Q: What does TPSS give for Sn substituting for Sb in LiCa3SbO6 (space group R-3c) (1 in 4)?
A: The calculated widest gap near the Fermi level is 3.890 eV and the calculated gap between filled and empty levels is 0.000 eV.

Task: estimate the LDA result for Ge at the B position in AlBNP (space group P3m1) (1-in-9 replacement).
Answer: calculated widest gap near the Fermi level 1.177 eV and calculated gap between filled and empty levels 0.000 eV